First-principles data

[transition-state theory on ωB97M-V//r2SCAN+rVV10] H-terminated Si(001)-(2×1) under +3.0% in-plane strain, reaction SiCl2(g) + H* → SiHCl2* (insertion in a surface bond) at a surface Si atom, 2.51 nm² slab cell (remark: not checked against measurements): log10 of the rate of crossing the barrier in s⁻¹ (from the gas at 1 Torr, per free site, 400 °C) = -0.9, log10 of the rate of crossing the barrier in s⁻¹ (from the gas at 1 Torr, per free site, 600 °C) = -0.3, log10 of the rate of crossing the barrier in s⁻¹ (from the gas at 1 Torr, per free site, 800 °C) = 0.2, log10 of the rate of crossing the barrier in s⁻¹ (from the gas at 1 Torr, per free site, 1000 °C) = 0.5, log10 of the rate constant of crossing the barrier in s⁻¹ (from the adsorbed state, 400 °C) = 5.8, log10 of the rate constant of crossing the barrier in s⁻¹ (from the adsorbed state, 600 °C) = 7.3